First-principles data

ZrO2 with the monoclinic P21/c structure, Sc acceptors on 6.25% of the cation sublattice, O-site vacancies (1.56%) providing charge compensation, epitaxially strained to the (111) plane of the polar phase at -1% biaxial strain, in its own lowest-energy orientation, single Zr30Sc2O63 SQS by r2SCAN+rVV10 (remark: the monoclinic phase is strongly distorted) => average volume per cation 35.02 Å³, mean in-plane stress (tensile positive) 0.7 GPa
SiH4 oxidative addition at the iridium center of Ir(acac)(CO) yielding IrH(SiH3)(acac)(CO) in the gas phase, acac: acetylacetonate by ωB97X-D3(BJ) => S(products) − S(reactants) at 298 K and 1 bar -139.2 J/(mol K), change in zero-point energy on reaction 9.1 kJ mol⁻¹
cobalt disilicide (CoSi2) (Fm-3m, #225), native Co interstitial by RPBE (remark: not checked against measurements) => effective E_f of the defect in stoichiometric material at 300 °C 0.61 eV
gas-phase dissociation ZnMe(NCO) → ZnMe + NCO by CCSD(T)//ωB97X-D3(BJ) (remark: not checked against measurements) => ΔE_diss(0 K) 4.77 eV
WO(C2H5)Cl3 on W(110) by r2SCAN+rVV10//rev-vdW-DF2 (remark: the same calculation in rev-vdW-DF2 missed its lab check; some starts fell apart, so it may be short-lived) => formation energy w.r.t. W(s) + CH4(g) + HCl(g) + H2O(g) + H2(g) -4.30 eV
β-Si3N4 (P63/m), interstitial Ti, net spin 2 μB at charge 0 and 1 μB at charge -1, in a metastable form at charge 0 by HISS (remark: one charge is never the lowest (negative U); such values missed their lab check) => relaxation energy in charge state 0, from the equilibrium geometry of charge state -1 0.99 eV, Huang–Rhys factor S for relaxation in charge state 0 from the geometry of charge state -1 26, effective vibrational energy ħΩ of the charge 0 state along the 0/-1 configuration coordinate 33 meV, relaxation energy in charge state -1, from the equilibrium geometry of charge state 0 0.84 eV, Huang–Rhys factor S for relaxation in charge state -1 from the geometry of charge state 0 20, effective vibrational energy ħΩ of the charge -1 state along the 0/-1 configuration coordinate 35 meV
aqueous cleavage of the Ti-N bond of Ti(OOH)(OH)2-NHTi(OH)3 (a cluster model of titanium nitride in peroxide) by H2O2 (keeping its O-O bond), 3 additional explicit waters, etchant concentration 1 mol L⁻¹, via initial coordination of the entering ligand to the metal, not the lowest route located by r2SCAN-D4/SMD//B3LYP-D4 (remark: this method missed its lab check; the metal has fewer neighbors than in many solids, so may react far more easily than its film; the metal may hold too few waters; ωB97M-V's barriers on metals are below measured ones; forms with a further bridge, which can be much lower, were left out) => Gibbs free energy barrier at 25 °C (largest rise from the reactants or any preceding minimum) 39.1 kJ mol⁻¹
ZnMe2 adsorbed on Ru(0001), with a quarter layer of O in hcp hollows (2×2), adsorbed as the whole molecule, 0.99 per square nanometre by r2SCAN+rVV10 (remark: at best metastable, as a reacted form is lower in r2SCAN+rVV10) => shortest Zn(adsorbate)-Ru(surface) bond length 2.83 Å, largest change in d(Zn–C) from the free to the adsorbed molecule 0.037 Å, largest change in d(C–H) from the free to the adsorbed molecule 0.032 Å
amorphous Al2O3 with 7.2 OH per nm², reaction O-H* + SiCl4 → O-SiCl3* + HCl, 1.11 nm² cell by ωB97M-V//r2SCAN+rVV10 (remark: not checked against measurements; one patch of a glass that a learned potential made; other bonds change too; the slab has a lower form) => ΔE, separated reactants → adsorbed products -1.60 eV, reaction energy including product desorption, relative to the separated reactants -1.18 eV, desorption energy of the gaseous by-product 0.42 eV
an isolated pair of neutral B and Ta atoms, lowest electronic state found, spin-unrestricted by scalar-relativistic r2SCAN => expectation value of the S² operator with the atoms 0.45 Å apart 2.01, expectation value of the S² operator with the atoms 0.5 Å apart 2.01, expectation value of the S² operator with the atoms 0.6 Å apart 2.01, expectation value of the S² operator with the atoms 0.7 Å apart 1.00, expectation value of the S² operator with the atoms 0.8 Å apart 1.00, expectation value of the S² operator with the atoms 0.9 Å apart 2.01
solid Si6Cl12 (SMILES Cl[Si]1(Cl)[Si](Cl)(Cl)[Si](Cl)(Cl)[Si](Cl)(Cl)[Si](Cl)(Cl)[Si]1(Cl)Cl), molecular solid, C2/c, 2 f.u. per primitive cell by r2SCAN+rVV10//rev-vdW-DF2 (remark: the same calculation in rev-vdW-DF2 missed its lab check on differences between like compounds) => electronic sublimation energy (no vibrational corrections) 106.4 kJ mol⁻¹, sublimation enthalpy ΔH_sub at 298 K 101.4 kJ mol⁻¹
elemental rhodium (Rh) (Fm-3m, #225), Ti substituting for Rh at the (111) coherent twin boundary by RPBE on r2SCAN geometries (remark: not checked against measurements) => segregation energy at the site closest to the fault plane (negative = bound) -0.056 eV, E_seg at the most stable site near the fault, negative for binding -0.102 eV
gaseous MoCl3(NCMe), name: (acetonitrile)trichloromolybdenum by ωB97M-V//ωB97X-D3(BJ) => ΔE_elec (doublet − quartet) 0.25 eV
InGaZnO4 in a low-density amorphous state at 5.24 g/cm³, O atom (bonded to 1 In and 2 Ga; 2.89 Å from the defect) at an O vacancy holding two H (charge 0; as two H on metals; the missing O was bonded to 1 In, 1 Ga and 1 Zn; nearest metals Ga at 1.7 Å, Zn at 1.8 Å, In at 2.7 Å, Zn at 2.8 Å and In at 3.5 Å) by r2SCAN (remark: not checked against measurements; a learned potential made the glass; with the core hole its sign may differ) => initial-state oxygen 1s core-electron binding energy minus its mean value in the film without defects 0.05 eV, defect-induced initial-state shift in the O 1s binding energy of the same atom -0.03 eV
planar-constrained hexagonal h-Al0.67Sc0.33N with 4.17% of the cations replaced by Y, fully relaxed Al30Sc16Y2N48 supercell, one special quasi-random structure by r2SCAN+rVV10 => N effective coordination number 4.5, average bond distance of N to its bonded neighbors 2.026 Å
the reaction MoCp2* + H* → Mo(Cp)* + CpH* on Mo/Si-terminated tetragonal MoSi2(110) by rev-vdW-DF2 (remark: the saddle is only one stage's, and another may be higher; DFT didn't follow the whole path) => Mo–C distance in the transition state, breaking bond 2.88 Å, C-H bond length in the transition state (forming bond) 1.19 Å, magnitude of the TS imaginary frequency with the slab atoms held fixed 47 cm⁻¹, net Bader charge of the adsorbate at the transition state -0.01 e, E_ZPE(TS) − E_ZPE(IS) 0.11 eV
BN_ads → B_ads + N_ads on NiSi2(111), Si-terminated by rev-vdW-DF2 (remark: this method missed its lab check; the surface itself rearranges) => intrinsic activation energy of the surface step, from the adsorbed reactant 2.24 eV
Si DB (three O back bonds) with the DB atom replaced by Sb near the interface of SiO2 on the (0001) and (000-1) faces of 4H-SiC, depth 4.6 Å in a-SiO2 from interface 1, on Si-face 4H-SiC (0001) by HSE06 (remark: one site in one model; shallow levels aren't counted) => thermodynamically stable charge state over the entire 4H-SiC band gap 0.00 e
face-centered cubic iridium, v_Ir-mediated Ga_Ir diffusion, path: the lowest for long-range travel by RPBE => migration energy barrier 2.30 eV
pristine Si(100) in the p(2×2) buckled-dimer reconstruction after an uptake of 0.8 HF nm⁻², recoil ejection of SiF from the surface, 8.317 eV center-of-mass recoil of SiF along the outward normal, with its Si atom 1.49 Å below the highest atom and 3 Si-Si bonds to the substrate, cell area 1.18 nm², T = 0 K, one trajectory by r2SCAN molecular dynamics => restoring force on SiF at 103.3 fs 0.72 eV/Å, restoring force on SiF at 130.3 fs 0.41 eV/Å, restoring force on SiF at 161.8 fs 0.21 eV/Å
a-HfO2 with an OH site density of 6.7 sites/nm², reaction O-[C4H12NSi]* + HfCl4 → O-HfCl3* + [C4H12NSi]Cl at a full inhibitor layer of bis(dimethylamino)dimethylsilane (bound by SiMe2(NMe2)2 + H* → SiC4H12N* + C2H7N; 1.7 per nm²), 1.19 nm² surface unit cell, gas-phase pressure of 10 Pa by transition-state theory on optB88-vdW//r2SCAN+rVV10 (remark: not checked against measurements; an unconfirmed saddle; one patch of a glass that a learned potential made; with estimated vibrations) => log10 of the first-order rate constant for reaction of the adsorbed species, in s⁻¹, at 250 °C -15.3
defect complex V_O + 2 F near the heterointerface of an amorphous Al2O3 film on amorphous InGaZn4O7, within non-crystalline Al2O3, 0.7 Å from interface no. 1 by HSE06 (remark: one site in one model; includes a wider rearrangement of the stack; a lower structure may be missing; not checked against measurements) => passivation energy with respect to molecular F2 for EF at midgap of amorphous InGaZn4O7 (exothermic < 0) -4.91 eV, reaction energy of defect + 2 HF → passivated defect + H2 (negative if exothermic), Fermi level at mid-gap of amorphous InGaZn4O7 0.90 eV
F-atom loss on electron ionization of gaseous C5F12 (products: CF3CF2CF2CF2CF2⁺ + F + 2 e⁻), parent molecule: perfluoropentane by PBE0-D3(BJ)//ωB97X-D3(BJ) => thermodynamic threshold energy at 0 K 14.00 eV
hydrogenated amorphous carbon (a-C:H) with 36% H (modelled as C96H54), one NO molecule by r2SCAN on r2SCAN+rVV10 geometries (remark: not checked against measurements; the glass is a bond-switching model; the search can miss sites where the gas takes an electron or reacts) => solution energy at the most stable site (relative to the free gas, negative if bound, median of 5 cells) -0.13 eV
gas-phase dissociative ionization e⁻ + GaCl(NMe2)2 → Ga(NMe2)2⁺ + Cl + 2 e⁻ by r2SCAN-D4//ωB97X-D3(BJ) (remark: not checked against measurements) => thermodynamic threshold energy at 0 K 10.77 eV
amorphous mixed oxide of indium, gallium and zinc in the atomic proportions 2:1:1, O atom (bonded to 1 In, 1 Ga and 2 Zn; to 1 In and 2 Zn without the defect; 3.73 Å from the defect) at interstitial H (charge -1; as H on metal; nearest metals In at 1.8 Å, Zn at 1.9 Å, Zn at 1.9 Å, Zn at 2.3 Å and Ga at 3.2 Å) by LAK on r2SCAN geometries (remark: such values missed their lab check; a learned potential made the glass; usually not the lowest form at this charge) => ¹⁷O NMR quadrupolar coupling parameter C_Q 2.81 MHz
amorphous In-Ga-Zn oxide (In:Ga:Zn = 1:1:2), Ga atom (neighbours O at 1.85, 1.86 and 1.86 Å; H at 1.58 Å; nearest metal Zn at 2.89 Å; 1.58 Å from the defect) at interstitial H (charge -1; as H on metal; nearest metals Ga at 1.6 Å, Zn at 2.1 Å, Zn at 3.0 Å, In at 3.2 Å and Zn at 3.3 Å) by r2SCAN ΔSCF (remark: not checked against measurements; a learned potential made the glass; usually not the lowest form at this charge; includes a lasting rearrangement of the glass; without the cell's charged background, about 0.2 eV higher per unit of positive charge) => EB(Ga 2p) − ⟨EB(Ga 2p, defect-free film)⟩ -0.18 eV
short-circuited metal-ferroelectric-metal capacitor with (001)-oriented Pca21 Hf0.5Zr0.5O2 and CoSi2(110) electrodes, ordered-alloy film of 8 cation layers, fluorite-structure CoSi2 strained to the film lattice, monodomain with sharp interfaces, polarization relative to the cubic fluorite phase by PBEsol with a finer k-mesh on r2SCAN+rVV10 geometries (remark: the same calculation in r2SCAN+rVV10 missed its lab check; includes any change in the interface's bonding) => change in the interfacial barrier EC − EF on ferroelectric switching (P away from minus toward the electrode) -0.09 eV
amorphous SiO2 bearing 4.1 Si-CH3 per nm², with adsorbed CF2, coverage 0.69 per nm², reacted: CHF2 (with H from the surface, on C) by HSE06-D3//r2SCAN+rVV10 (remark: not checked against measurements; one small patch, and a learned potential made the glass; other products may be lower) => adsorption energy of the reacted state relative to the gas-phase molecule (negative if exothermic) -2.80 eV
amorphous In-Ga oxide (In:Ga = 2:1), O atom (of a hydroxyl; neighbours In at 2.19 Å (which has 6 O), In at 2.23 Å (6 O), In at 2.40 Å (5 O); H at 0.980 Å; 0.98 Å from the defect) at interstitial H (charge +1; as a hydroxyl; nearest metals In at 2.6 Å, In at 2.6 Å, In at 2.9 Å, In at 3.2 Å and Ga at 3.4 Å) by r2SCAN (remark: such values missed their lab check; a learned potential made the glass) => ¹⁷O NMR quadrupolar coupling parameter C_Q -5.92 MHz, quadrupole asymmetry parameter η 0.46
a-In-Ga-O (cation ratio In:Ga = 1:5), O atom (bonded to 3 Ga; 2.58 Å from the defect) at an O vacancy holding one H (charge -1; as H on metal; the missing O was bonded to 3 Ga; nearest metals Ga at 1.8 Å, Ga at 1.9 Å, Ga at 2.2 Å, Ga at 3.3 Å and Ga at 3.9 Å) by LAK on r2SCAN geometries (remark: such values missed their lab check; a learned potential made the glass; metals trap two of the electrons, and in HSE06 such forms are almost never as stable as charge +1) => ¹⁷O NMR quadrupolar coupling parameter C_Q 5.87 MHz
4H-carborundum, Fe-on-Si substitution, polytype 4H, site Si_h, defect charge q = 0, directional avg. by HSE06 (partly with r2SCAN force constants) + T-matrix and Boltzmann transport (remark: the same calculation in r2SCAN missed its lab check; from a small supercell, whose images affect the defect strongly) => 300 K lattice thermal conductivity at a defect density of 1E17 cm-3 471 W/mK, lattice thermal conductivity at 300 K for a defect concentration of 1 × 10¹⁸ cm⁻³ 464 W/mK, lattice thermal conductivity (LTC) with 1 × 10^19 defects/cm^3 at T = 300 K 416 W/mK, lattice thermal conductivity κL (300 K, 1e20 defects/cm³) 270 W/mK, lattice thermal conductivity (LTC) with 1 × 10^21 defects/cm^3 at T = 300 K 127 W/mK